Within r2SCAN ΔSCF on r2SCAN+rVV10 geometries, a Pt atom (bonded to 6 C) of gaseous (1,5-cyclooctadiene)dimethylplatinum (PtMe2(cod)) (isolated gas-phase molecule) (remark: its lab check passed, but lacked some of these elements; less sure for a transition metal in a compound) is found to have a core-level Pt 4f7/2 binding-energy shift (relative to Pt bonded to 8 C in gaseous Pt(MeCp)Me3) of -0.76 eV, an initial-state part of the Pt 4f7/2 shift (relative to Pt bonded to 8 C in gaseous Pt(MeCp)Me3) of -0.57 eV and a final-state (screening) part of the Pt 4f7/2 shift (relative to Pt bonded to 8 C in gaseous Pt(MeCp)Me3) of -0.19 eV.
Within PBEsol on rescaled r2SCAN geometries, a freestanding (010) thin film (t = 0.17 nm) of NiSi (Pnma, No. 62) (thickness 1 ML, temperature 300 K, current direction [100]) (remark: not checked against measurements; as cut, the layer is separate chains rather than a bonded sheet; partly reconstructed from the ideal cut) is found to have a width-normalized ballistic conductance at ΔEF = -0.2 eV of 3.27 G₀/nm, a width-normalized ballistic conductance at ΔEF = -0.1 eV of 2.76 G₀/nm, a width-normalized ballistic conductance at ΔEF = +0.1 eV of 1.48 G₀/nm and a width-normalized ballistic conductance at ΔEF = +0.2 eV of 1.58 G₀/nm.
the transition state for diffusion of H into the stepped Mo(321) surface (H coverage 1.8 atoms/nm², between the most stable surface site and the most stable subsurface site up to 2.15 Å deep) was studied in rev-vdW-DF2, where its lower transverse-mode frequency of hydrogen in the rigid-lattice approximation equals 1264 cm⁻¹ and its H vibrational frequency (higher of two transverse modes, frozen lattice) equals 1874 cm⁻¹.
A Zn atom (bonded to 3 O; to 4 O without the defect; 2.49 Å from the defect) at an O vacancy holding one H (charge +1; as H on metal; the missing O was bonded to 2 In and 1 Zn; nearest metals In at 2.1 Å, Zn at 2.5 Å, In at 2.6 Å, Zn at 2.9 Å and Zn at 3.7 Å) in InGaZnO4 (amorphous, low density, 4.75 g/cm³) was studied in LAK on r2SCAN geometries (remark: such values missed their lab check; a learned potential made the glass), where its ⁶⁷Zn NQCC (C_Q) equals 58.6 MHz.
Within transition-state theory on rev-vdW-DF2//r2SCAN+rVV10, the reaction [CHO2]* + Ru(EtCp)2 → EtCp* + [CHO2]Ru(EtCp) (Ru(EtCp)2 = bis(ethylcyclopentadienyl)ruthenium) at a full inhibitor layer of HCOOH (bound by HCOOH + OH* → CHO2* + H2O; 4.1 per nm²), less one molecule per cell, on a-SiO2 with a surface OH coverage of 4.1 per nm² (1.45 nm² supercell, gas pressure 10 Pa) (remark: not checked against measurements; from a constrained structure, not a true saddle; one patch of a glass that a learned potential made; the constraint may raise the top; the slab has a lower form; with estimated vibrations) is found to have a log10[k(250 °C)/s⁻¹] for the adsorbed precursor state reacting of -22.4.
Within PBEsol ΔSCF on HSE06 geometries, an Al atom (bonded to 4 N at 1.89 to 1.91 Å; 5.8 Å into the Al0.25Ga0.75N from the interface at the metal face (0001) of Al0.25Ga0.75N) in a stack of Si3N4 on the polar planes of Al0.25Ga0.75N (remark: atoms' shifts narrowly missed their lab check; one small model of the interface; the frozen core made Al's shifts 12% off in test molecules) is found to have a ΔBE(Al 2p) vs. the Al0.25Ga0.75N interior mean of -0.01 eV, an initial-state Al 2p CLS (vs. Al0.25Ga0.75N interior average) of -0.01 eV and a final-state (relaxation) component of the Al 2p chemical shift referenced to the mean peak position inside the Al0.25Ga0.75N of 0.00 eV.
Within ωB97M-V//ωB97X-D3(BJ), the gas-phase dissociation RuCp(allyl)(CO)⁺ → RuCp(allyl) + CO⁺ (remark: not checked against measurements) is found to have an energy change on dissociation at 0 K of 8.98 eV.
Within r2SCAN+rVV10, a vacuum-separated HfO2 (101) slab containing 6 cation planes and constructed from the tetragonal structure (space group P42/nmc) (indexed on a 3.6 × 3.6 × 5.2 Å cell, bare, doped with 1 La for Hf and 1 F for O per 45 Å² cell, dopants in the middle layers) (remark: not checked against measurements; the doped film is only metastable) is found to have a mean effective coordination number (ECoN) of La of 7.8, an average La–ligand distance in the first coordination shell of 2.426 Å, an average q_Bader(La) of 2.15 e, a mean number of cations bound to F of 3, an average F–ligand distance in the first coordination shell of 2.250 Å and an average q_Bader(F) of -0.80 e.
The reaction Ru(acac)2(CO)2 → Ru(acac)(CO)2* + acac* (Ru(acac)2(CO)2 = bis(acetylacetonato)dicarbonylruthenium) on Ru(0001) (clean surface) (in-plane cell area 1.57 nm²) was studied in optB88-vdW//r2SCAN+rVV10 (remark: r2SCAN+rVV10 missed its lab check on barriers; a higher saddle may lie on the way; crowded by its periodic images), where its transition-state energy referenced to the reactants at infinite separation equals -2.61 eV.
Within LAK on r2SCAN geometries, an O atom (bonded to 1 In, 1 Ga and 2 Zn; 3.29 Å from the defect) at interstitial H (charge +1; as a hydroxyl; nearest metals Zn at 2.2 Å, Zn at 2.5 Å, In at 2.6 Å, In at 2.8 Å and In at 2.8 Å) in amorphous In-Ga-Zn oxide (In:Ga:Zn = 1:1:2) (remark: such values missed their lab check; a learned potential made the glass) is found to have an electric quadrupole coupling constant C_Q of the O-17 nucleus of 3.10 MHz.
an La_Hf–V_O pair at the 180° domain wall lying in the (100) plane of the polar o-phase (Pca2₁) of HfO2 (tetragonal mode preserved across the wall, polar layers in registry, charge state +1, defect pair at (0.5, 0, 0.5) and (0.25, -0.25, 0.25) in the nonpolar parent cell, 3-fold coordinated O site, one pair per 51 Å² of wall, wall motion with O remaining inside its cation tetrahedron) was studied in r2SCAN+rVV10 (remark: not checked against measurements; depends on the cell's width), where its domain-wall motion barrier without the defect, for the same wall area equals 0.308 eV.
The reaction B2H6(g) → BH3* + BH3* (dissociative adsorption; the two halves go to opposite ends of two neighbouring dimers) at whichever two nearby dimer atoms give the lowest path (bare Si and bare Si) on clean Si(001)-(2×1) (in-plane supercell area 2.36 nm²) was studied in RPBE//r2SCAN+rVV10 (remark: not checked against measurements), where its adsorption energy of the reactant before it reacts (negative values mean binding) equals 0.14 eV, its E(product) − E(separated reactants) equals -0.55 eV and its reaction energy relative to the separated reactants, product at the best site found equals -0.76 eV.